We ran r²SCAN shifted to the HSE06 gap on Pb2(CO3)F2 (Pbcn) and found that its refractive index in the long-wavelength limit is 1.92, its optical permittivity ε_opt is 3.67, its n(589 nm) is 1.96, its optical birefringence (λ → ∞) is 0.106, its birefringence at 589 nm is 0.114 and its νd is 33.
We ran r²SCAN shifted to the HSE06 gap on Ag₂AsBiNa₄ (Amm2, orthorhombic) and found that its refractive index in the long-wavelength limit is 3.32, its optical permittivity ε_opt is 11.0, its n(589 nm) is 4.12, its optical birefringence (λ → ∞) is 0.777, its birefringence at 589 nm is 1.677 and its direct absorption onset at α = 1 μm⁻¹ is 1.40 eV.